Simulation summary

Within LAK, GaCuS2 (space group No. 25) (remark: doubtful: it includes the strain energy of another functional's geometry) is found to have an energy relative to the I-42d order of 11.77 meV/atom.
ordered InP0.5As0.5 (space group No. 25) was studied in DFT-PBEsol, where its energy relative to the I-42d order equals 3.166 meV/atom.
CdGeAs2 (space group No. 38) was studied in DFT (r2SCAN) (remark: doubtful: it includes the strain energy of another functional's geometry), where its energy relative to the I-42d order equals 103.9 meV/atom.
ZnSiP2 (space group No. 40) was studied in PBE+U (remark: doubtful: it includes the strain energy of another functional's geometry), where its energy relative to the I-42d order equals 65.44 meV/atom.
Within PBE+D3(BJ), GaAgTe2 (space group No. 39) is found to have an energy relative to the I-42d order of 31.29 meV/atom.
Within PBE+rVV10L, CuGaSe2 (space group P-4m2) (remark: doubtful: it includes the strain energy of another functional's geometry) is found to have an energy relative to the I-42d order of 9.979 meV/atom.
InAgS2 (space group No. 25) was studied in PET-OMAD-S (machine-learned potential), where its energy relative to the I-42d order equals 9.350 meV/atom.
CuInSe2 (space group Pmm2) was studied in PBE+D3(BJ)+U (remark: doubtful: it includes the strain energy of another functional's geometry), where its energy relative to the I-42d order equals 1.481 meV/atom.
Within DFT-PBE, ordered Mg0.5Cd0.5Se (space group No. 39) (remark: doubtful: it includes the strain energy of another functional's geometry) is found to have an energy relative to the I-42d order of -1.238 meV/atom.